| Crystal | Symmetry | Theory | Result |
|---|---|---|---|
| Ca₃BiP | #127 | r2SCAN+rVV10 | mean Bader basin volume (Ca) 16.2 Å³; mean Bader basin volume (Bi) 66.3 Å³; mean Bader basin volume (P) 39.7 Å³ |
| LiCr₃O₈ | #12 | r2SCAN+U | electrons per atom (filled shells, Cr 3d) 3.9; band centre from the valence band top (filled shells, Cr 3d) -3.76 eV; electrons per atom (filled shells, O 2p) 4.7; band centre from the valence band top (filled shells, O 2p) -3.00 eV |
| K₂UBrCl₆ | #1 | r2SCAN+U | nearest neighbours (U–Cl) 2.51 Å; nearest neighbours (K–Br) 3.09 Å |
| orthorhombic dicalcium germanide | - | r2SCAN shifted to the HSE06 gap | calculated onset above band gap 0.42 eV; onset of direct absorption at 10 per μm 1.75 eV; direct absorption at 589 nm 47 per μm; efficiency of an ideal solar cell 0.5 μm thick by direct absorption 17.5 % |